formula	space group	case	theory	remark	result	expt.
ordered CdS0.5Se0.5	No. 122	-	PET-OMat-S+D3(BJ) (machine-learned potential)	-	V/N 27 Å³/atom	-
Ca3HfPd4	No. 123	-	DFT-r2SCAN	-	lattice parameter a 3.409 Å; lattice parameter c 14.32 Å	-
Pb4SnSe2Te3	Imm2	(100) surface, 8.9 Å film	HSE12s	doubtful: it includes the strain energy of another functional's geometry	surface energy per unit area 0.2 J m⁻²	-
Cl2I2MgRb2	No. 139	-	PBEsol+D3(BJ)	-	theoretical largest energy gap near the Fermi level 3.427 eV; theoretical highest occupied to lowest unoccupied eigenvalue gap 3.427 eV	-
AlCuNi2	No. 47	-	DFT-PBEsol	-	transverse wave speed c_T in a polycrystalline solid 3.093 km/s; θ_D from the mean sound velocity 460.8 K	-
CsRb3Zn2Sn2	Pm	Ga substituting for Zn, 1 in 8	DFT-HSE06	doubtful: it includes the strain energy of another functional's geometry	substitutional energy 0.4 eV	-
Rb4O8ICl3	Imm2	-	DFT-HSE06	-	V/N 21 Å³/atom	-
Ag3Al4Ba2Zn	No. 115	neutral vacancy on the Al sublattice (site 1 of 3), 30 atoms/cell	DFT-r2SCAN	-	average outward displacement of the defect's nearest neighbors 0.059 Å; maximum displacement of a host atom from its unrelaxed position 0.232 Å	-
Al3Au4La2Si	No. 115	substitutional Zn impurity at the Au site (site 1 of 3), sublattice concentration 1/16	HISS	-	near-Fermi-level density of states (DOS, window half-width ≈ 0.4 eV) 0.360 states/eV per atom	-
SSeZr	No. 10	-	r2SCAN+D3(BJ)	-	electron effective mass m* 0.50 m0	-
MgTi2Sn	P4/mmm	Pb substituting for Mg, 12.5% Pb	DFT-r2SCAN	-	near-Fermi-level density of states (DOS, window half-width ≈ 0.4 eV) 0.870 states/eV per atom	-
In2Al3P2As3	C2	(100) surface, 9.1 Å film	TM	doubtful: it includes the strain energy of another functional's geometry	surface energy per unit area 1.0 J m⁻²	-
SiTi5	No. 155	(10-10)-oriented surface, 8.6 Å thin film	DFT-PBEsol	-	near-Fermi-level density of states (DOS, window half-width ≈ 0.2 eV) 1.277 states/eV per atom	-
Al3As5B2	No. 44	-	DFT (LDA)	doubtful: it includes the strain energy of another functional's geometry	ΔH_f -0.1 eV per atom	-
AuGeIn2Sr	No. 107	substitutional Na impurity at the Sr site, sublattice concentration 1/5	DFT-r2SCAN	doubtful: it includes the strain energy of another functional's geometry	substitutional energy 1.5 eV	-
Sc6SeS5	C2/m	(010) surface, 16.5 Å film	DFT-HSE06	-	theoretical band-gap energy 0.0 eV	-
HgIn4Sb4Te	No. 8	-	DFT-r2SCAN	doubtful: the k-mesh, or the interpolation on it, may be too coarse	lattice parameter a 8.008 Å; unit-cell edge length b 4.666 Å	-
Co4Ni5	I4/mmm	-	DFT-PBEsol	-	theoretical band-gap energy 0.0 eV	-
Cs2F4V	No. 139	-	DFT-HSE06	not the ground state	lattice parameter a 4.289 Å; lattice parameter c 14.90 Å; ρ_calc 4.758 g/cm³; mean nearest-neighbour distance 2.372 Å; smallest interatomic separation 2.082 Å	-
Ag3Ca4Rh	No. 166	(10-10)-oriented surface, 4.4 Å thin film	HSEsol	doubtful: it includes the strain energy of another functional's geometry	surface energy per unit area 0.7 J m⁻²	-
Sc4BiSb2	I-42d	neutral Sb vacancy, 28-atom cell	DFT-r2SCAN	-	average outward displacement of the defect's nearest neighbors 0.030 Å; maximum displacement of a host atom from its unrelaxed position 0.127 Å	-
orthorhombic LaO3Y	No. 62	(001)-oriented surface, 8.8 Å thin film	DFT-PBEsol	-	theoretical E_g (direct) 3.447 eV	-
Ca2O4V	No. 55	(010)-oriented surface, 9.2 Å thin film	DFT-r2SCAN	-	magnetic moment per atom 0.1 μ_B/atom	-
GeNi2Zn3	No. 227	-	DFT-r2SCAN	-	lattice parameter a 10.76 Å	a = 10.881 Å (Ni2SiZn3 type, X-ray diffraction)
MnO2	Fd-3m	(001) surface, 6.0 Å film	DFT-HSE06	not the ground state	maximum local spin moment 2.779 μB	-
ordered Si1.5Ge0.5C	No. 8	(010)-oriented surface, 6.2 Å thin film	DFT-PBEsol	-	work function Φ 4.7 eV	-
Cd2P2Ra	No. 164	(11-20)-oriented surface, 6.6 Å thin film	DFT-r2SCAN	-	E_vac − E_VBM 3.8 eV	-
IrTaZn2	No. 119	(100)-oriented surface, 10.4 Å thin film	DFT-r2SCAN	-	work function Φ 4.8 eV	-
Y4Ga2O	I4/mmm	neutral O vacancy, 35-atom cell	DFT-r2SCAN	-	average outward displacement of the defect's nearest neighbors -0.043 Å; maximum displacement of a host atom from its unrelaxed position 0.127 Å	-
HfNTa	No. 129	(100)-oriented surface, 6.5 Å thin film	DFT-r2SCAN	-	mean nearest-neighbour distance 2.123 Å; separation of the film's two opposite outermost atomic planes 5.113 Å; smallest interatomic separation 1.990 Å	-
Ag2Ca3Zn	No. 123	(110)-oriented surface, 7.7 Å thin film	DFT-PBEsol	-	surface energy per unit area 0.7 J m⁻²	-
ordered TiS0.5SeTe0.5	No. 6	-	r2SCAN+D3(BJ)	-	lattice parameter a 6.288 Å; unit-cell edge length b 3.522 Å; lattice parameter c 6.178 Å; ρ_calc 5.017 g/cm³; mean nearest-neighbour distance 2.516 Å; average distance d_avg from Ti to the 6 nearest atoms 2.569 Å	-